Relaxed structures from a DFT study of Zn on Ge's site at the Lomer edge dislocation in Ge (Fd-3m)

They can include metastable forms and reference structures, such as a clean host or a free molecule. Learned potentials proposed many of the starting structures, and made any amorphous part.

The defect in the dipole's cell (Ge559Zn, charge +1), relaxed in r2SCAN:
560
Lattice="19.962 -20.1924 -2.0262 19.9653 20.1924 1.9898 0 0 16.0607" pbc="T T T"
Ge 20.033 -18.036 -0.02
Ge 18.154 -16.551 -0.022
Ge 22.139 -16.593 -0.024
Ge 20.478 -12.275 -0.024
Ge 24.492 -12.277 -0.027
Ge 16.573 -12.212 -0.022
Ge 12.663 -12.043 0.01
Ge 26.564 -10.855 -0.028
Ge 18.55 -10.796 -0.022
Ge 22.491 -10.826 -0.026
Ge 10.645 -10.732 0.005
Ge 14.67 -10.739 -0.004
Ge 8.643 -6.765 -0.007
Ge 12.642 -6.763 -0.012
Ge 16.519 -6.603 -0.017
Ge 20.395 -6.49 -0.022
Ge 24.427 -6.457 -0.026
Ge 28.558 -6.317 -0.028
Ge 32.661 -6.319 -0.03
Ge 10.642 -5.47 -0.009
Ge 6.777 -5.259 -0.008
Ge 14.51 -5.258 -0.012
Ge 18.359 -5.052 -0.02
Ge 22.339 -5.034 -0.023
Ge 26.401 -4.965 -0.026
Ge 34.817 -4.966 -0.031
Ge 30.609 -4.787 -0.029
Ge 9.395 -1.305 -0.011
Ge 11.889 -1.305 -0.01
Ge 5.626 -0.816 -0.006
Ge 15.657 -0.815 -0.018
Ge 1.59 -0.74 -0.006
Ge 19.698 -0.74 -0.023
Ge 23.742 -0.688 -0.029
Ge 37.478 -0.689 -0.042
Ge 27.818 -0.587 -0.01
Ge 33.404 -0.591 -0.014
Ge 19.675 -19.443 1.988
Ge 22.326 -15.159 1.984
Ge 18.346 -15.132 1.986
Ge 20.385 -13.7 1.985
Ge 24.418 -13.742 1.982
Ge 16.512 -13.576 1.99
Ge 10.643 -9.4 2.009
Ge 14.67 -9.403 2.001
Ge 18.558 -9.398 1.987
Ge 22.496 -9.373 1.982
Ge 26.567 -9.351 1.98
Ge 30.608 -9.345 1.978
Ge 8.625 -8.088 2.005
Ge 12.662 -8.087 2.001
Ge 16.597 -7.964 1.996
Ge 20.488 -7.92 1.985
Ge 24.499 -7.926 1.981
Ge 28.582 -7.837 1.979
Ge 10.642 -4.166 1.997
Ge 6.865 -3.895 1.998
Ge 14.421 -3.894 1.993
Ge 18.175 -3.631 1.984
Ge 22.161 -3.595 1.982
Ge 26.268 -3.508 1.986
Ge 34.952 -3.511 1.982
Ge 30.611 -3.257 1.983
Ge 8.869 -2.592 1.996
Ge 12.416 -2.594 1.998
Ge 5.184 -2.212 2.001
Ge 16.102 -2.21 1.991
Ge 20.058 -2.148 1.987
Ge 24.082 -2.107 1.985
Ge 37.136 -2.108 1.97
Ge 28.242 -1.993 1.997
Ge 32.979 -1.996 1.992
Ge 8.269 1.973 2
Ge 13.018 1.972 1.995
Ge 4.095 2.113 2.003
Ge 17.193 2.113 1.991
Ge 21.219 2.156 1.989
Ge 25.175 2.221 1.988
Ge 36.046 2.221 1.975
Ge 28.85 2.612 1.998
Ge 32.372 2.609 2.002
Ge 10.642 3.238 1.997
Ge 6.295 3.495 1.999
Ge 14.992 3.493 1.995
Ge 19.112 3.599 1.992
Ge 23.101 3.639 1.989
Ge 26.848 3.913 1.98
Ge 34.372 3.912 1.973
Ge 30.612 4.199 2.008
Ge 8.617 7.821 1.998
Ge 12.674 7.82 1.996
Ge 16.761 7.913 1.992
Ge 20.777 7.915 1.988
Ge 24.682 7.979 1.98
Ge 28.594 8.146 2.003
Ge 10.645 9.327 1.996
Ge 14.688 9.335 1.994
Ge 18.762 9.363 1.99
Ge 22.704 9.395 1.983
Ge 26.586 9.45 1.995
Ge 24.733 13.589 1.983
Ge 16.83 13.733 1.994
Ge 20.858 13.701 1.99
Ge 22.893 15.138 1.986
Ge 18.915 15.158 1.99
Ge 20.04 -18.035 3.995
Ge 22.145 -16.591 3.992
Ge 18.162 -16.548 3.994
Ge 20.483 -12.274 3.994
Ge 24.495 -12.276 3.99
Ge 16.585 -12.206 3.999
Ge 12.66 -12.073 4.004
Ge 26.566 -10.855 3.988
Ge 14.665 -10.752 4.001
Ge 18.558 -10.789 3.997
Ge 22.494 -10.825 3.99
Ge 10.644 -10.75 4.007
Ge 8.64 -6.754 4.008
Ge 12.644 -6.753 4.003
Ge 16.526 -6.592 3.999
Ge 20.395 -6.49 3.992
Ge 24.424 -6.461 3.99
Ge 28.557 -6.32 3.988
Ge 32.662 -6.321 3.986
Ge 10.642 -5.464 4.006
Ge 6.773 -5.252 4.007
Ge 14.513 -5.251 4.003
Ge 18.365 -5.044 3.996
Ge 22.339 -5.033 3.992
Ge 26.398 -4.971 3.993
Ge 34.82 -4.973 3.987
Ge 30.608 -4.791 3.988
Ge 9.396 -1.307 4.005
Ge 11.889 -1.307 4.006
Ge 5.631 -0.818 4.011
Ge 15.653 -0.817 4
Ge 1.598 -0.744 4.013
Ge 19.69 -0.744 3.997
Ge 23.733 -0.692 3.994
Ge 37.487 -0.692 3.98
Ge 27.835 -0.56 3.992
Ge 33.387 -0.561 3.987
Ge 7.86 0.558 4.008
Ge 13.425 0.558 4.002
Ge 3.753 0.696 4.011
Ge 17.534 0.696 3.999
Ge 21.578 0.749 3.997
Ge 25.612 0.823 3.996
Ge 35.61 0.823 3.982
Ge 29.365 1.309 3.994
Ge 31.856 1.307 3.997
Ge 10.644 4.773 4.005
Ge 6.43 4.956 4.007
Ge 14.859 4.954 4.002
Ge 18.926 5.032 3.999
Ge 22.908 5.058 3.995
Ge 26.754 5.276 3.989
Ge 34.466 5.276 3.982
Ge 30.611 5.488 4.006
Ge 8.59 6.303 4.006
Ge 12.698 6.302 4.003
Ge 16.833 6.448 4.001
Ge 20.868 6.49 3.998
Ge 24.742 6.615 3.992
Ge 28.616 6.79 3.992
Ge 32.605 6.791 3.988
Ge 14.687 10.839 4.002
Ge 18.759 10.816 3.999
Ge 22.696 10.793 3.992
Ge 26.583 10.787 4
Ge 24.657 12.226 3.995
Ge 16.755 12.264 4
Ge 20.764 12.27 3.995
Ge 12.672 12.354 4.003
Ge 19.094 16.596 3.996
Ge 23.076 16.56 3.992
Ge 21.196 18.044 3.992
Ge 19.674 -19.442 6.002
Ge 22.326 -15.159 6.001
Ge 18.346 -15.132 6.004
Ge 20.385 -13.7 6.001
Ge 24.417 -13.742 5.998
Ge 16.511 -13.577 6.007
Ge 10.643 -9.4 6.004
Ge 14.668 -9.403 6.001
Ge 18.557 -9.397 6.007
Ge 22.493 -9.376 5.999
Ge 26.566 -9.353 5.997
Ge 30.608 -9.346 5.994
Ge 8.624 -8.087 6.012
Ge 12.661 -8.085 6.007
Ge 16.596 -7.964 6.005
Ge 20.488 -7.918 6.004
Ge 24.496 -7.93 5.998
Ge 28.581 -7.84 5.995
Ge 10.642 -4.167 6.015
Ge 6.865 -3.896 6.017
Ge 14.42 -3.895 6.013
Ge 18.173 -3.633 6.005
Ge 22.157 -3.599 6
Ge 26.27 -3.503 5.995
Ge 34.95 -3.504 5.991
Ge 30.611 -3.251 5.993
Ge 8.869 -2.593 6.013
Ge 12.416 -2.594 6.015
Ge 5.185 -2.213 6.019
Ge 16.1 -2.212 6.009
Ge 20.054 -2.15 6.006
Ge 24.076 -2.113 6
Ge 37.142 -2.113 5.986
Ge 28.242 -1.981 5.995
Ge 32.977 -1.981 5.99
Ge 8.271 1.972 6.016
Ge 13.015 1.972 6.01
Ge 4.099 2.113 6.019
Ge 17.189 2.113 6.007
Ge 21.213 2.157 6.003
Ge 25.165 2.223 6
Ge 36.055 2.224 5.987
Ge 28.838 2.605 5.992
Ge 32.382 2.603 5.994
Ge 10.642 3.238 6.013
Ge 6.298 3.495 6.015
Ge 14.988 3.494 6.011
Ge 19.106 3.6 6.008
Ge 23.092 3.642 6.005
Ge 26.841 3.913 5.998
Ge 34.379 3.913 5.991
Ge 30.61 4.18 5.994
Ge 8.618 7.821 6.013
Ge 12.673 7.82 6.011
Ge 16.758 7.915 6.009
Ge 20.77 7.917 6.005
Ge 24.668 7.986 6.001
Ge 28.594 8.118 5.998
Ge 10.645 9.326 6.012
Ge 14.686 9.336 6.01
Ge 18.758 9.365 6.008
Ge 22.694 9.402 6.003
Ge 26.588 9.438 6.001
Ge 24.726 13.6 5.999
Ge 16.832 13.728 6.011
Ge 20.858 13.7 6.004
Ge 22.887 15.146 6.001
Ge 18.915 15.158 6.004
Ge 20.033 -18.035 8.01
Ge 18.153 -16.552 8.01
Ge 22.139 -16.592 8.008
Ge 20.475 -12.276 8.012
Ge 24.491 -12.277 8.007
Ge 16.57 -12.212 8.019
Ge 12.659 -12.048 7.998
Ge 26.563 -10.857 8.005
Ge 18.549 -10.796 8.016
Ge 22.489 -10.828 8.009
Ge 10.643 -10.733 8.008
Ge 14.666 -10.741 8.006
Ge 8.643 -6.764 8.025
Ge 12.641 -6.763 8.019
Ge 16.519 -6.602 8.018
Ge 20.395 -6.488 8.01
Ge 24.423 -6.461 8.003
Ge 28.557 -6.32 8.001
Ge 32.662 -6.32 7.998
Ge 10.642 -5.469 8.022
Ge 6.776 -5.258 8.024
Ge 14.509 -5.258 8.02
Ge 18.358 -5.051 8.014
Ge 22.338 -5.032 8.01
Ge 26.397 -4.971 7.999
Ge 34.82 -4.971 7.994
Ge 30.609 -4.79 7.998
Ge 9.396 -1.306 8.021
Ge 11.889 -1.307 8.023
Ge 5.631 -0.817 8.027
Ge 15.653 -0.817 8.016
Ge 1.598 -0.743 8.029
Ge 19.69 -0.743 8.013
Ge 23.733 -0.693 8.007
Ge 37.487 -0.692 7.993
Ge 27.834 -0.562 7.999
Ge 33.387 -0.56 7.994
Ge 7.86 0.558 8.024
Ge 13.425 0.558 8.018
Ge 3.753 0.697 8.027
Ge 17.533 0.697 8.015
Ge 21.578 0.749 8.011
Ge 25.611 0.822 8.005
Ge 35.609 0.823 7.991
Ge 29.364 1.307 7.989
Ge 31.856 1.307 7.991
Ge 10.644 4.773 8.021
Ge 6.43 4.956 8.023
Ge 14.859 4.954 8.018
Ge 18.926 5.032 8.015
Ge 22.907 5.058 8.013
Ge 26.754 5.274 8.007
Ge 34.465 5.275 7.999
Ge 30.61 5.485 7.984
Ge 8.59 6.303 8.022
Ge 12.697 6.302 8.02
Ge 16.832 6.448 8.018
Ge 20.867 6.49 8.015
Ge 24.742 6.614 8.009
Ge 28.617 6.788 8.004
Ge 32.603 6.789 7.999
Ge 14.688 10.839 8.018
Ge 18.76 10.815 8.017
Ge 22.695 10.795 8.013
Ge 26.581 10.789 8
Ge 24.655 12.229 8.004
Ge 16.757 12.262 8.017
Ge 20.763 12.274 8.014
Ge 12.672 12.353 8.019
Ge 19.098 16.592 8.014
Ge 23.078 16.557 8.013
Ge 21.199 18.041 8.01
Ge 19.662 -19.444 10.016
Ge 22.31 -15.161 10.018
Ge 18.318 -15.136 10.021
Ge 20.368 -13.705 10.02
Ge 24.408 -13.744 10.015
Ge 16.48 -13.588 10.03
Ge 10.643 -9.416 10.028
Ge 14.659 -9.419 10.025
Ge 18.556 -9.397 10.021
Ge 22.494 -9.373 10.014
Ge 26.567 -9.351 10.011
Ge 30.608 -9.344 10.009
Ge 8.629 -8.096 10.031
Ge 12.657 -8.094 10.026
Ge 16.587 -7.975 10.025
Ge 20.487 -7.919 10.018
Ge 24.498 -7.926 10.013
Ge 28.581 -7.837 10.01
Ge 10.642 -4.169 10.03
Ge 6.866 -3.897 10.032
Ge 14.42 -3.897 10.027
Ge 18.174 -3.632 10.02
Ge 22.161 -3.595 10.017
Ge 26.267 -3.51 10.004
Ge 34.952 -3.509 10
Ge 30.611 -3.257 10.003
Ge 8.87 -2.594 10.028
Ge 12.415 -2.595 10.03
Ge 5.186 -2.213 10.034
Ge 16.1 -2.212 10.024
Ge 20.056 -2.149 10.021
Ge 24.081 -2.108 10.017
Ge 37.137 -2.107 10.003
Ge 28.241 -1.996 9.994
Ge 32.978 -1.994 9.989
Ge 8.269 1.973 10.032
Ge 13.018 1.972 10.026
Ge 4.095 2.114 10.035
Ge 17.193 2.113 10.023
Ge 21.22 2.156 10.019
Ge 25.174 2.219 10.013
Ge 36.046 2.221 10
Ge 28.848 2.609 9.984
Ge 32.371 2.608 9.988
Ge 10.642 3.238 10.029
Ge 6.295 3.495 10.031
Ge 14.991 3.493 10.027
Ge 19.112 3.599 10.024
Ge 23.1 3.64 10.021
Ge 26.847 3.911 10.016
Ge 34.371 3.91 10.008
Ge 30.61 4.196 9.983
Ge 8.617 7.821 10.03
Ge 12.673 7.82 10.027
Ge 16.761 7.914 10.026
Ge 20.776 7.915 10.023
Ge 24.68 7.979 10.022
Ge 28.591 8.147 9.991
Ge 10.644 9.326 10.029
Ge 14.687 9.335 10.027
Ge 18.762 9.363 10.025
Ge 22.703 9.396 10.021
Ge 26.583 9.452 10.005
Ge 24.732 13.59 10.018
Ge 16.832 13.731 10.023
Ge 20.858 13.703 10.023
Ge 22.893 15.14 10.02
Ge 18.915 15.16 10.022
Ge 29.379 1.242 11.936
Ge 31.841 1.243 11.94
Ge 19.955 -18.03 12.026
Ge 22.093 -16.595 12.022
Ge 18.047 -16.547 12.025
Ge 20.476 -12.274 12.024
Ge 24.491 -12.276 12.02
Ge 16.573 -12.208 12.029
Ge 12.643 -12.097 12.033
Ge 26.563 -10.855 12.019
Ge 10.645 -10.753 12.037
Ge 14.646 -10.766 12.031
Ge 18.55 -10.792 12.028
Ge 22.489 -10.825 12.021
Ge 8.644 -6.766 12.039
Ge 12.641 -6.764 12.034
Ge 16.519 -6.602 12.03
Ge 20.395 -6.49 12.024
Ge 24.426 -6.457 12.02
Ge 28.558 -6.317 12.017
Ge 32.661 -6.318 12.014
Ge 10.642 -5.47 12.037
Ge 6.778 -5.259 12.038
Ge 14.508 -5.259 12.034
Ge 18.359 -5.052 12.027
Ge 22.338 -5.034 12.023
Ge 26.401 -4.965 12.017
Ge 34.816 -4.966 12.012
Ge 30.609 -4.787 12.015
Ge 9.396 -1.306 12.036
Ge 11.89 -1.307 12.038
Ge 5.628 -0.817 12.043
Ge 15.658 -0.816 12.032
Ge 1.592 -0.74 12.047
Ge 19.698 -0.741 12.03
Ge 23.742 -0.689 12.029
Ge 37.479 -0.687 12.016
Ge 27.818 -0.592 11.999
Ge 33.405 -0.589 11.996
Ge 7.858 0.557 12.038
Ge 13.428 0.557 12.033
Ge 3.747 0.695 12.041
Ge 17.541 0.695 12.03
Ge 21.592 0.747 12.024
Ge 25.633 0.814 12.015
Ge 35.59 0.817 12.002
Ge 10.644 4.774 12.035
Ge 6.423 4.956 12.039
Ge 14.865 4.954 12.034
Ge 18.94 5.03 12.032
Ge 22.931 5.055 12.031
Ge 26.804 5.278 12.023
Ge 34.412 5.277 12.014
Ge 30.606 5.465 11.981
Ge 8.586 6.303 12.038
Ge 12.7 6.302 12.035
Ge 16.841 6.447 12.034
Ge 20.882 6.487 12.032
Ge 24.77 6.603 12.033
Ge 28.648 6.812 11.981
Ge 32.568 6.81 11.979
Ge 14.688 10.84 12.033
Ge 18.759 10.817 12.031
Ge 22.697 10.794 12.026
Ge 26.593 10.771 12.026
Ge 24.666 12.216 12.025
Ge 16.755 12.265 12.032
Ge 20.765 12.272 12.028
Ge 12.672 12.355 12.033
Ge 19.094 16.597 12.032
Ge 23.078 16.559 12.029
Ge 21.197 18.043 12.027
Ge 19.66 -19.444 14.034
Ge 22.313 -15.161 14.028
Ge 18.324 -15.135 14.029
Ge 20.371 -13.703 14.028
Ge 24.41 -13.744 14.026
Ge 16.484 -13.588 14.028
Ge 10.644 -9.416 14.044
Ge 14.66 -9.419 14.036
Ge 18.557 -9.397 14.035
Ge 22.495 -9.372 14.028
Ge 26.567 -9.35 14.026
Ge 30.608 -9.343 14.024
Ge 8.629 -8.096 14.046
Ge 12.658 -8.094 14.042
Ge 16.588 -7.974 14.036
Ge 20.488 -7.918 14.032
Ge 24.499 -7.925 14.027
Ge 28.582 -7.836 14.025
Ge 10.642 -4.169 14.044
Ge 6.867 -3.898 14.046
Ge 14.419 -3.898 14.041
Ge 18.174 -3.635 14.033
Ge 22.159 -3.599 14.03
Ge 26.273 -3.503 14.026
Ge 34.947 -3.504 14.021
Ge 30.611 -3.25 14.024
Ge 8.87 -2.595 14.043
Ge 12.416 -2.596 14.045
Ge 5.186 -2.216 14.048
Ge 16.101 -2.214 14.038
Ge 20.056 -2.152 14.035
Ge 24.08 -2.114 14.031
Ge 37.139 -2.115 14.017
Ge 28.245 -1.979 14.026
Ge 32.975 -1.979 14.02
Ge 8.26 1.973 14.046
Ge 13.026 1.973 14.04
Ge 4.064 2.115 14.049
Ge 17.225 2.115 14.037
Ge 21.298 2.16 14.033
Ge 25.348 2.236 14.029
Ge 35.872 2.237 14.019
Ge 29.119 2.491 14.018
Ge 32.107 2.489 14.026
Ge 10.642 3.241 14.043
Ge 6.278 3.494 14.045
Ge 15.008 3.493 14.041
Ge 19.159 3.596 14.038
Ge 23.208 3.642 14.035
Ge 27.102 3.923 14.029
Ge 34.121 3.925 14.02
Zn 30.614 4.413 14.029
Ge 8.617 7.822 14.044
Ge 12.674 7.821 14.042
Ge 16.762 7.915 14.04
Ge 20.778 7.917 14.036
Ge 24.68 7.983 14.032
Ge 28.612 8.094 14.028
Ge 10.645 9.327 14.043
Ge 14.688 9.336 14.041
Ge 18.762 9.364 14.038
Ge 22.703 9.399 14.033
Ge 26.608 9.424 14.031
Ge 24.733 13.589 14.031
Ge 16.83 13.733 14.039
Ge 20.859 13.701 14.036
Ge 22.894 15.139 14.033
Ge 18.916 15.158 14.036
Ge 13.427 0.558 16.048
Ge 17.541 0.696 16.045
Ge 21.592 0.748 16.044
Ge 25.633 0.818 16.046
Ge 35.588 0.816 16.033
Ge 14.865 4.954 16.047
Ge 18.941 5.03 16.042
Ge 22.935 5.054 16.039
Ge 26.808 5.278 16.034
Ge 34.416 5.279 16.027
Ge 12.701 6.302 16.048
Ge 16.842 6.446 16.045
Ge 20.885 6.485 16.041
Ge 24.773 6.602 16.03
Ge 14.688 10.841 16.048
Ge 18.76 10.818 16.046
Ge 22.697 10.795 16.04
Ge 26.593 10.771 16.036
Ge 24.666 12.216 16.036
Ge 16.755 12.265 16.046
Ge 20.765 12.272 16.042
Ge 12.672 12.356 16.048
Ge 19.096 16.592 16.044
Ge 23.078 16.556 16.041
Ge 21.197 18.039 16.04
Ge 7.857 0.558 16.054
Ge 3.745 0.696 16.057
Ge 29.38 1.247 16.106
Ge 31.843 1.242 16.11
Ge 10.645 4.774 16.051
Ge 6.425 4.956 16.052
Ge 30.618 5.47 16.072
Ge 8.587 6.303 16.051
Ge 28.653 6.811 16.074
Ge 32.576 6.816 16.07
